Simulation summary

Calculations on tris(acetylacetonato)iridium adsorbed on bare TiN(100) (1.78 nm² cell) with RPBE//r2SCAN+rVV10 (remark: not checked against measurements; the adsorbed molecule has a nearly broken bond) yield a molecular E_ads, negative for exothermic adsorption of 0.75 eV.

With optB88-vdW//r2SCAN+rVV10, we obtain for (cyclopentadienyl)tris(dimethylamido)hafnium adsorbed on a full inhibitor layer of octylphosphonic acid (bound by OctPO3H2 + OH* → PC8H18O3* + H2O; 4.1 per nm²) on a-SiO2 with a surface OH coverage of 4.1 per nm² (1.45 nm² surface unit cell) (remark: not checked against measurements; one patch of a glass that a learned potential made; the slab has a lower form) a molecular E_ads, negative for exothermic adsorption of -0.97 eV.